r2SCAN on HSE06 geometries run on monoclinic HfO2, tin-for-hafnium substitution next to a silicon-for-hafnium substitution, charge +1, spin 1/2, about C1 symmetry, nucleus: O with 4 Hf at 2.14 to 2.31 Å, 2.48 Å from the atom with the most spin (remark: in a test radical the isotropic part was over 25% off the all-electron value) finished: isotropic hyperfine parameter a for ¹⁷O = -17.9 MHz, anisotropic ¹⁷O hyperfine coupling constant b (A∥ = a + 2b) = -9.07 MHz
HSE06 run on tetragonal GeO2, interstitial hydrogen next to an arsenic-for-germanium substitution, charge +1, spin 1/2, about C1 symmetry, nucleus: O with 2 Ge at 1.88 to 1.89 Å and 1 As at 1.92 Å, 1.92 Å from the atom with the most spin (remark: this charge is never the stable one) finished: isotropic hyperfine parameter a for ¹⁷O = -118 MHz, anisotropic ¹⁷O hyperfine coupling constant b (A∥ = a + 2b) = -14.1 MHz, oxygen-17 quadrupole coupling constant (QCC) = 8.18 MHz, asymmetry parameter η = 0.31, Voronoi atomic spin population ρ = 0.088 electrons, l = 0 projected spin population in the atom's PAW sphere = 0.013 electrons
DD-PBE0 on HSE06 geometries run on HfZrO4 (Pc, monoclinic), tantalum-for-hafnium substitution next to a carbon-for-oxygen substitution, polar orthorhombic phase, Hf and Zr in alternate (001) planes, charge 0, spin 1/2, on the O site with 2 Hf and 1 Zr at a mean 2.11 Å, about C1 symmetry, nucleus: O with 1 Hf at 2.05 Å, 1 Ta at 2.11 Å and 1 Zr at 2.19 Å, 2.69 Å from the atom with the most spin (remark: this charge is never the stable one) finished: isotropic hyperfine parameter a for ¹⁷O = -9.89 MHz, anisotropic ¹⁷O hyperfine coupling constant b (A∥ = a + 2b) = -6.74 MHz, oxygen-17 quadrupole coupling constant (QCC) = 2.09 MHz, Voronoi atomic spin population ρ = 0.041 electrons
HSE06 run on monoclinic ZrO2, gallium-for-zirconium substitution next to an aluminum-for-zirconium substitution, charge -1, spin 1/2, about C1 symmetry, nucleus: O with 1 Ga at 1.91 Å and 2 Zr at 2.13 to 2.19 Å, 2.56 Å from the atom with the most spin (remark: this charge is never the stable one) finished: isotropic hyperfine parameter a for ¹⁷O = -16.5 MHz, anisotropic ¹⁷O hyperfine coupling constant b (A∥ = a + 2b) = -12.6 MHz, oxygen-17 quadrupole coupling constant (QCC) = -4.17 MHz, asymmetry parameter η = 0.54, Voronoi atomic spin population ρ = 0.070 electrons, l = 0 projected spin population in the atom's PAW sphere = 0.003 electrons
DD-PBE0 on HSE06 geometries run on zircon-type HfSiO4, phosphorus-for-silicon substitution next to an aluminum-for-silicon substitution, charge +1, spin 1/2, about Cs symmetry, nucleus: O with 1 Si at 1.63 Å and 2 Hf at 2.11 to 2.31 Å, 2.77 Å from the atom with the most spin, mean of 2 alike finished: isotropic hyperfine parameter a for ¹⁷O = -5.44 MHz, anisotropic ¹⁷O hyperfine coupling constant b (A∥ = a + 2b) = -5.52 MHz, oxygen-17 quadrupole coupling constant (QCC) = 2.95 MHz, Voronoi atomic spin population ρ = 0.029 electrons
PBEsol on HSE06 geometries run on alpha-Al2O3 (R-3c), Nb on Al's site, charge 0, spin 1, about C3 symmetry, nucleus: O with 3 Al at 1.82 to 1.97 Å and 1 Nb at 2.04 Å, 2.04 Å from the atom with the most spin, mean of 3 alike finished: isotropic hyperfine parameter a for ¹⁷O = 2.35 MHz, anisotropic ¹⁷O hyperfine coupling constant b (A∥ = a + 2b) = 2.14 MHz, oxygen-17 quadrupole coupling constant (QCC) = 1.84 MHz, Voronoi atomic spin population ρ = 0.093 electrons
HSE06 run on monoclinic Ga2O3, calcium-for-gallium substitution, charge +1, spin 1, on the Ga site with 6 O at a mean 2.00 Å, about C1 symmetry, nucleus: O with 3 Ga at 1.84 to 1.98 Å, 2.73 Å from the atom with the most spin finished: isotropic hyperfine parameter a for ¹⁷O = -9.55 MHz, anisotropic ¹⁷O hyperfine coupling constant b (A∥ = a + 2b) = -7.87 MHz, oxygen-17 quadrupole coupling constant (QCC) = 3.75 MHz, asymmetry parameter η = 0.54, Voronoi atomic spin population ρ = 0.089 electrons, l = 0 projected spin population in the atom's PAW sphere = 0.003 electrons
HSE06 run on B1 MgO, titanium-for-magnesium substitution next to a boron-for-magnesium substitution, charge -1, spin 1, about Cs symmetry, nucleus: O with 5 Mg at 1.96 to 2.06 Å, 4.79 Å from the atom with the most spin finished: isotropic hyperfine parameter a for ¹⁷O = -24.9 MHz, anisotropic ¹⁷O hyperfine coupling constant b (A∥ = a + 2b) = -3.44 MHz, oxygen-17 quadrupole coupling constant (QCC) = 1.41 MHz, asymmetry parameter η = 0.14, Voronoi atomic spin population ρ = 0.049 electrons, l = 0 projected spin population in the atom's PAW sphere = 0.006 electrons
r2SCAN on HSE06 geometries run on cubic Y2O3 (Ia-3), Fe on Y's site, charge +1, spin 2, on the Y site with 6 O at a mean 2.28 Å, about Ci symmetry, nucleus: O with 1 Fe at 1.94 Å and 3 Y at 2.39 to 2.42 Å, 1.94 Å from the atom with the most spin, mean of 2 alike (remark: in a test radical the isotropic part was over 25% off the all-electron value) finished: isotropic hyperfine parameter a for ¹⁷O = -5.41 MHz, anisotropic ¹⁷O hyperfine coupling constant b (A∥ = a + 2b) = 3.02 MHz
PBEsol on HSE06 geometries run on alpha-quartz SiO2 (P3221, trigonal), sulfur-for-oxygen substitution next to a gallium-for-silicon substitution, charge 0, spin 1/2, about C1 symmetry, nucleus: O with 2 Si at 1.59 to 1.62 Å, 3.02 Å from the atom with the most spin finished: isotropic hyperfine parameter a for ¹⁷O = -1.37 MHz, anisotropic ¹⁷O hyperfine coupling constant b (A∥ = a + 2b) = -5.95 MHz, oxygen-17 quadrupole coupling constant (QCC) = -4.99 MHz, Voronoi atomic spin population ρ = 0.036 electrons